First-principles data

When CaAg2SiSTe3 (space group Cm, No. 8) is calculated with PBEsol, the formation energy is -0.5 eV per atom.